{"formula": "α-Al2O3(0001) hydroxylated to 15.3 bridging OH/nm²", "case": "reaction O-H* + B(OEt)3 → O-B(OEt)2* + EtOH (first ligand exchange), 1.37 nm² cell", "xc": "rev-vdW-DF2//r²SCAN+rVV10", "remark": "not checked against measurements", "adsorption energy E_ads of the reactant (negative = exothermic) [eV]": -0.92, "ΔE_rxn (separated reactants → separated products) [eV]": -0.19, "reaction energy ΔEr before product desorption, referenced to the separated reactants [eV]": -0.98, "desorption energy of the gas-phase product [eV]": 0.79}
{"formula": "interstitial H near the interfaces of HfO2 over SiO2 on Si(001)", "case": "0.5 Å into the amorphous SiO2 from interface 4, the lower (001) face of Si against SiO2, bonded to 1 O at charge +1, bonded to 1 Si at charge -1", "xc": "HSE06 hybrid DFT", "remark": "one site in one model; its rebonding leaves an atom further out short of a bond; its depth differs with its charge; this method missed its lab check", "effective correlation energy U (negative for negative-U behavior), charge state 0 [eV]": -1.45}
{"formula": "Ru (11-21)[1-100] STGB (hcp)", "case": "pulled along its normal at 0 K with the lateral lattice held, 40-site bicrystal 4.7 Å across at its narrowest with boundaries 13 Å apart", "xc": "DFT (PBEsol)", "remark": "not checked against measurements", "fractional change in ideal strength under tension relative to the perfect lattice pulled identically in its smallest cell [%]": -23.8}
{"formula": "reaction Al(dmap)Cl2* → Al(dmap)Cl* + Cl* on Al/Cu-terminated η2-CuAl(001) (axes b < c < a)", "case": "dmap: 1-dimethylamino-2-propoxide", "xc": "rev-vdW-DF2", "d(Al–Cl) at the transition state for the bond being cleaved [Å]": 3.06, "TS imaginary mode frequency with a frozen slab (absolute value) [1/cm]": 66, "net Bader charge on the adsorbate in the activated complex [e]": -0.63, "change in forward activation energy on including zero-point energy [eV]": -0.01}
{"formula": "otherwise H-terminated 4H-SiC(000-1)", "case": "reaction Si2H6(g) → SiH3* + SiH3* (dissociative adsorption) at two neighbouring top atoms (bare C and bare C), 0.98 nm² cell", "xc": "HSE06-D3(BJ)//r²SCAN+rVV10", "remark": "not checked against measurements", "E_ads before reaction (negative = bound) [eV]": -0.56, "E(product) − E(separated reactants) [eV]": -4.94}
{"formula": "the reaction hfac* + O* → CF3C(O)CC(CF3)O* + OH* on Rh(100)", "case": "hfac: hexafluoroacetylacetonate", "xc": "RPBE//rev-vdW-DF2", "remark": "the barrier may be too low, as DFT didn't follow the whole path", "activation energy relative to the separately adsorbed reactants [eV]": 1.19}
{"formula": "gaseous SiMeCl3", "case": "name: trichloro(methyl)silane", "xc": "binary-encounter-Bethe (BEB) theory on Hartree-Fock orbitals with an ωB97M-V threshold", "remark": "this method missed its lab check", "maximum total EI cross section [Å²]": 14.4}
{"formula": "O vacancy in the interfacial region of orthorhombic HfO2(100) on amorphous SiO2", "case": "2.1 Å into the amorphous SiO2 from interface 2, at a site bonded to 2 Si", "xc": "TASK", "remark": "one site in one model; not converged with the cell's size; the same calculation in HSE06 missed its lab check", "thermodynamic transition level (+2/0) with respect to the valence band maximum of orthorhombic HfO2 [eV]": 0.97}
{"formula": "bare C54-TiSi2(001)", "case": "surface Ti atom (bonded to 8 Si, and to Br of the adsorbate; 0.1 Å above the adsorbate-free surface's top heavy atom; one of 2 alike) beside reacted SiBr4 (split into Br2Si (on Si and Ti) and 2 × Br (on Ti)), coverage 0.64 per nm²", "xc": "RPBE ΔSCF on r²SCAN+rVV10 geometries", "remark": "its lab check passed, but had no case like this; the thin slab distorts; the surface is metastable, as it has a lower form; other products may be lower", "Ti 2p3/2 BE shift from the substrate signal [eV]": 0.72}
{"formula": "BP (F-43m) with Sn on 6.25% of the B sites (2.7×10²¹ cm⁻³)", "case": "periodic array of neutral dopants, at the undoped r2SCAN lattice, no spin-orbit coupling", "xc": "r2SCAN meta-GGA", "remark": "not checked against measurements", "band velocity at the Fermi surface normalized to the undoped band's (corrected for the dopant array's band folding)": 0.99, "fraction of spectral weight remaining in the unfolded band at the Fermi surface (FS) [%]": 83, "Sn-derived fraction of the band at the Fermi level EF [%]": 9.1, "wavefunction weight of the undoped band on the replaced atom at kF [%]": 2.4}
{"formula": "amorphous SiO2 surface bearing 4.1 OH per square nanometer", "case": "etch step (*O)3SiF + HCl(g) + NH3(g) → (*O)2SiClF + *OH + NH3(g) (HCl breaking the Si-O back bond, with NH3 as the proton's relay), at the Si that starts bonded to F at 1.58, O at 1.60, O at 1.61 and O at 1.63 Å, whose 1.63 Å bond breaks, 1.45 nm² cell", "xc": "transition-state theory on RPBE//r²SCAN+rVV10", "remark": "r2SCAN+rVV10 missed its lab check on barriers; a higher saddle may lie on the way; a proton is already shared or passed in the adsorbed state; one patch of a glass that a learned potential made; one site of one small amorphous model; the reference surface relaxed to a lower form; the saddle covers only a later part of the step; the surface is metastable, as it has a lower form", "log10 of the forward rate constant (s⁻¹) at 25 °C, starting from the adsorbed reactant": -10.2, "log10 of the forward rate constant (s⁻¹) at 250 °C, starting from the adsorbed reactant": -0.4, "log10 of the forward rate constant (s⁻¹) at 600 °C, starting from the adsorbed reactant": 4.9}
{"formula": "substitutional Sb on the Ti site in amorphous Ti47N33O20", "case": "mean over sites", "xc": "PBEsol on r²SCAN geometries", "remark": "not checked against measurements; a learned potential made the glass; some hops don't start from their lowest state; sites were chosen for an easy hop of the host's atom", "ΔE‡ for the hop into a neighboring Ti vacancy [eV]": 0.25}
{"formula": "amorphous Ga-Zn oxide (Ga:Zn = 5:1)", "case": "O atom (bonded to 3 Ga; 3.64 Å from the defect) at interstitial H (charge -1; as a hydroxyl; nearest metals Ga at 2.4 Å, Ga at 2.5 Å, Ga at 2.6 Å, Ga at 3.1 Å and Ga at 3.2 Å)", "xc": "r2SCAN meta-GGA", "remark": "not checked against measurements; a learned potential made the glass; metals trap two of the electrons; includes a lasting rearrangement of the glass; without the cell's charged background, about 0.2 eV higher per unit of positive charge; with the core hole its sign may differ", "initial-state chemical shift of the O 1s binding energy from its mean in the defect-free film [eV]": 0.73, "change in the atom's initial-state O 1s binding energy on introducing the defect [eV]": 0.41}
{"formula": "amorphous In-Ga-Zn-O (In:Ga:Zn = 10:1:1)", "case": "In atom (neighbours O at 2.09, 2.15, 2.16 and 2.21 Å; H at 1.74 Å; nearest metal Zn at 3.12 Å; 1.74 Å from the defect) at an O vacancy holding one H (charge -1; as H on metal; the missing O was bonded to 4 In; nearest metals In at 2.0 Å, In at 2.0 Å, In at 2.5 Å, In at 2.5 Å and Zn at 3.4 Å)", "xc": "r2SCAN meta-GGA", "remark": "such values missed their lab check, which had only other elements; a learned potential made the glass; it may ionize in a larger cell; metals trap two of the electrons, and in HSE06 such forms are almost never as stable as charge +1", "C_Q(¹¹⁵In) [MHz]": -384, "asymmetry ηQ of the quadrupole coupling tensor": 0.53}
{"formula": "In-Ga-O in the amorphous phase (In:Ga at. ratio 2:1)", "case": "O atom (neighbours Ga at 1.86 Å (which has 4 O), In at 2.16 Å (6 O), In at 2.16 Å (6 O)), defect-free, quenched sample 1, rearranged to a lower form, 1 eV broadening, energy scale calibrated to ZnO's measured peak", "xc": "r²SCAN with half a core hole", "remark": "such values missed their lab check; a learned potential made the glass", "oxygen K-edge XAS onset (0.25 Mb cross-section threshold) [eV]": 531.38, "O K-edge XAS intensity-weighted average energy (IWAE, 528–548 eV) [eV]": 538.93, "O K-edge XANES peak energy (peak 1 of 5) [eV]": 533.2, "O K-edge NEXAFS peak energy (2nd peak out of 5) [eV]": 536.0, "hν at O K-edge XAS peak 3 of 5 [eV]": 538.2, "O K-edge XANES peak energy (peak 4 of 5) [eV]": 543.4}
{"formula": "N-modified Mo(100) (1.3 N nm⁻² added to the bare surface)", "case": "recoil ejection of Mo from the surface, kick along the outward normal to the Mo atom, which has 9 Mo-Mo and 1 Mo-N bonds to the surface and lies 0.60 Å below the highest atom, 0.79 nm² cell at 0 K", "xc": "r2SCAN meta-GGA", "remark": "this method missed its lab check on differences between elements' cohesive energies; r2SCAN probably overstates the slab's magnetism", "unrelaxed removal energy of neutral Mo (all atoms fixed) [eV]": 6.51}